{"formula": "BaPbF6", "sg": "R-3m", "xc": "r2SCAN shifted to the HSE06 gap", "onset of direct absorption at 1 per μm [eV]": 5.79, "theoretical onset above band gap [eV]": 0.47, "onset of direct absorption at 10 per μm [eV]": 6.22, "direct absorption at 589 nm [per μm]": 0.00, "efficiency of an ideal solar cell 0.5 μm thick by direct absorption [%]": 0.0}
{"formula": "TiInPbBr6", "sg": "#1", "xc": "r2SCAN+U+rVV10", "mean electron mass [electron masses]": 6.80}